When Mo4Cr (R-3m) is calculated with HSE06, the formation enthalpy is 0.27 eV atom⁻¹. We ran PBEsol on SbB3As4 (P-4m2) and found that its ρ is 5.558 g cm⁻³, its mean distance to the closest neighbouring atom is 2.172 Å, its a-axis lattice constant is 3.293 Å, its unit-cell edge length c is 12.51 Å and its avg. NN distance at the Sb site (4 neighbors) is 3.093 Å. We ran HISS on Cu2V3 (I4/mmm) (at 6 gigapascals) and found that its atomic volume is 12.1 A^3/atom. When Ca4H6BrCl (C2/m) is calculated with PBEsol (remark: doubtful: it relaxed to a cell whose proportions differ from the given one's by over 8%), the electron effective mass is 0.56 m0. We ran r2SCAN on Zr2N2Se (P-3m1) and found that its a-axis lattice constant is 3.649 Å, its unit-cell edge length c is 6.657 Å, its ρ is 6.261 g cm⁻³ and its mean distance to the closest neighbouring atom is 2.305 Å. We ran r2SCAN on Sr3BaH4As4 (Imm2) and found that its lowest zone-center optical phonon frequency (negative if imaginary) is -364.5 cm^-1, its direction-averaged optical dielectric constant is 5.712 and its directionally averaged long-wavelength refractive index is 2.390. When Zn5CdS4Te2 (Cm) is calculated with PET-MAD-S 1.6 (machine-learned potential), the lowest zone-center optical phonon frequency (negative if imaginary) is 47.05 cm^-1. When CSi5 (P2/m) is calculated with PET-OMAD-S (machine-learned potential) (remark: without LO-TO splitting), the top zone-centre optical mode is 825 cm^-1.